First-principles data

## tetragonal LaTiAlGe2 (space group I-4m2, tetragonal)
PET-OMat-S (machine-learned potential) results
elastic modulus C44: 45.29 GPa
VRH Poisson's ratio: 0.278
speed of sound (longitudinal, polycrystalline): 4.913 km s⁻¹
transverse elastic wave velocity in the polycrystal: 2.725 km s⁻¹
elastic Debye temperature θD: 330.6 K

## hexagonal Zr6ZnBi2 (space group P-62m, hexagonal)
PET-OMAD-S (machine-learned potential) results
elastic modulus C44: 59.14 GPa
highest Γ-point phonon frequency of the simulation cell: 250.1 cm^-1
VRH Poisson's ratio: 0.301
speed of sound (longitudinal, polycrystalline): 4.274 km s⁻¹
transverse elastic wave velocity in the polycrystal: 2.281 km s⁻¹
elastic Debye temperature θD: 270.5 K

## tetragonal VNi (space group P4/nmm, tetragonal)
MEAM (force field) results
elastic modulus C44: 105.9 GPa
VRH Poisson's ratio: 0.331

## Ag4CuIn (space group P4/mmm)
MACE-MPA-0 (machine-learned potential) results
elastic modulus C44: 23.41 GPa
VRH Poisson's ratio: 0.399
speed of sound (longitudinal, polycrystalline): 3.155 km s⁻¹
transverse elastic wave velocity in the polycrystal: 1.294 km s⁻¹
elastic Debye temperature θD: 166.5 K

## hexagonal Ba3Sr3Ca (space group P63/m, hexagonal)
PET-OMat-S (machine-learned potential) results
elastic modulus C44: 4.49 GPa
VRH Poisson's ratio: 0.308
speed of sound (longitudinal, polycrystalline): 2.260 km s⁻¹
transverse elastic wave velocity in the polycrystal: 1.190 km s⁻¹
elastic Debye temperature θD: 103.2 K

## CsCl-type NpAs (space group Pm-3m)
DFT-PBEsol results
elastic modulus C44: 24.52 GPa
largest local spin magnetic moment μ_spin: 3.502 Bohr magnetons
VRH Poisson's ratio: 0.374
speed of sound (longitudinal, polycrystalline): 3.367 km s⁻¹
transverse elastic wave velocity in the polycrystal: 1.509 km s⁻¹
elastic Debye temperature θD: 185.6 K
observed: NpAs (NaCl type, Fm-3m): ordered moment 2.5 μB (single crystal, for Np, field-induced ferromagnetic state at 50 kOe, neutron diffraction)

## tetragonal Nb5Mo4Fe (space group P4/mmm, tetragonal)
SevenNet-0 (machine-learned potential) results
elastic modulus C44: 28.58 GPa
VRH Poisson's ratio: 0.429
speed of sound (longitudinal, polycrystalline): 5.409 km s⁻¹
transverse elastic wave velocity in the polycrystal: 1.905 km s⁻¹
elastic Debye temperature θD: 253.4 K

## Pd2NiTe6 (space group P-31m)
PET-OMat-S (machine-learned potential) results
elastic modulus C44: 18.59 GPa
VRH Poisson's ratio: 0.320
speed of sound (longitudinal, polycrystalline): 3.285 km s⁻¹
transverse elastic wave velocity in the polycrystal: 1.690 km s⁻¹
elastic Debye temperature θD: 193.8 K